r²SCAN predicts that cubic U₃Bi₄ [No. 220] has a mean density of states in a window of roughly ±0.4 eV centred on EF of 1.069 states/eV per atom, an electron spin polarization in an energy window around EF of 47.89 % and a max. atomic spin moment ms of 2.471 μB. As measured, U3Bi4 (I-43d) has an ordered moment of 2.31 μB (Th3P4 type, for U, U5-6 sites, net moment along [001]).
GGA-PBEsol predicts that neutral V_N (site 2 of 4) in rhombohedral Zr₄NbCN₄ [No. 160] (30-atom cell) (remark: doubtful: it relaxed to a cell whose proportions differ from the given one's by over 8%) has a mean density of states in a window of roughly ±0.4 eV centred on EF of 0.357 states/eV per atom.
r²SCAN predicts that RuCo2PtSi2 [P4mm] has a mean density of states in a window of roughly ±0.4 eV centred on EF of 0.602 states/eV per atom, an electron spin polarization in an energy window around EF of -9.92 % and a max. atomic spin moment ms of 1.013 μB.
optB88-vdW gives neutral Hᵢ in padmaite (PdBiSe) (24-atom cell) a mean density of states in a window of roughly ±0.4 eV centred on EF of 0.395 states/eV per atom.
HSE06+D3(BJ) predicts that VSn2NbS8 [P2/m] has a mean density of states in a window of roughly ±0.4 eV centred on EF of 0.038 states/eV per atom, an electron spin polarization in an energy window around EF of 39.48 % and a max. atomic spin moment ms of 1.812 μB.
BEEF-vdW gives LaPdBi2 [C2/m] a mean density of states in a window of roughly ±0.4 eV centred on EF of 0.584 states/eV per atom.
BEEF-vdW predicts that Zn_Mg in tetragonal MgLaYAg [No. 99] (1 in 8) has a mean density of states in a window of roughly ±0.4 eV centred on EF of 1.036 states/eV per atom.
GGA-PBEsol predicts that Al_Pt in orthorhombic TaPt [No. 51] (1 in 16) has a mean density of states in a window of roughly ±0.4 eV centred on EF of 0.725 states/eV per atom.
mBEEF gives L12 Ni₃Sn [No. 221] a mean density of states in a window of roughly ±0.4 eV centred on EF of 0.751 states/eV per atom.
GGA-PBEsol gives Mo_Fe in tetragonal CaRuFeSi₂ [No. 119] (1 in 5) a mean density of states in a window of roughly ±0.4 eV centred on EF of 0.777 states/eV per atom.
PBEsol+SOC gives tetragonal YFeC [No. 131] a mean density of states in a window of roughly ±0.4 eV centred on EF of 0.804 states/eV per atom, a max. atomic spin moment ms of 1.454 μB and a highest atom-resolved orbital moment mL in absolute value of 0.049 μB.
r²SCAN gives orthorhombic CrAu₅ [No. 65] a mean density of states in a window of roughly ±0.4 eV centred on EF of 0.332 states/eV per atom and a max. atomic spin moment ms of 3.944 μB.
OFR2 predicts that tetragonal V₃Te₂ [No. 139] has a mean density of states in a window of roughly ±0.4 eV centred on EF of 0.705 states/eV per atom.
HSE12s predicts that neutral V_Sr (next to 6 Te) in cubic Sr₄SbTe₃ [No. 221] (32-atom cell) has a mean density of states in a window of roughly ±0.4 eV centred on EF of 0.798 states/eV per atom.
MS1 gives trigonal Fe₃Co₅Pd₂ [No. 156] a mean density of states in a window of roughly ±0.4 eV centred on EF of 0.835 states/eV per atom, an electron spin polarization in an energy window around EF of -59.74 % and a max. atomic spin moment ms of 2.843 μB.
HSE06 gives InGaAs2 [P4/mmm] a mean density of states in a window of roughly ±0.4 eV centred on EF of 0.423 states/eV per atom and a mixing energy relative to InAs and GaAs in the Fm-3m structure of 42.49 meV/atom.
r²SCAN predicts that orthorhombic Sr₂Cu₃InSn₄ [No. 21] has a mean density of states in a window of roughly ±0.4 eV centred on EF of 0.296 states/eV per atom.
GGA-PBEsol gives a neutral Cr-on-In antisite in CrAu6In [P4/mmm] (32-atom cell) (remark: not the ground state) a mean density of states in a window of roughly ±0.4 eV centred on EF of 0.415 states/eV per atom, an electron spin polarization in an energy window around EF of 1.43 %, a net magnetic moment of the simulation cell (spin only) of 20.74 μB and a max. atomic spin moment ms of 3.806 μB.
HSE06 gives Ti substituting for Sc (7-fold site) in Sc4Ir3 [R-3m] (1 in 16) a mean density of states in a window of roughly ±0.4 eV centred on EF of 0.449 states/eV per atom.
GGA-PBEsol predicts that Ga_Al in τ-manganese aluminum [No. 123] (1 in 16) has a mean density of states in a window of roughly ±0.4 eV centred on EF of 0.587 states/eV per atom, an electron spin polarization in an energy window around EF of -40.69 %, a net magnetic moment of the simulation cell (spin only) of 35.95 μB and a max. atomic spin moment ms of 2.302 μB.
HSE06 gives monoclinic Y₂Cu₂Ga [No. 12] (remark: doubtful: the average over energy may be far from the value at the Fermi level itself, and can even change the other way) a mean density of states in a window of roughly ±0.4 eV centred on EF of 0.602 states/eV per atom.
HSE06 gives neutral Ta_Pd in tetragonal Ta₂Nb₅Pd [No. 139] (32-atom cell) a mean density of states in a window of roughly ±0.4 eV centred on EF of 0.867 states/eV per atom.
HISS+SOC predicts that neutral V_O (site 1 of 2) in tetragonal Sr₂Ti₂O₅ [No. 123] (36-atom cell) has a mean density of states in a window of roughly ±0.4 eV centred on EF of 0.165 states/eV per atom.
r²SCAN gives Te substituting for Se (site 1 of 2) in 4Hb-TaSe2 [P63/mmc] (1 in 24) a mean density of states in a window of roughly ±0.4 eV centred on EF of 0.529 states/eV per atom.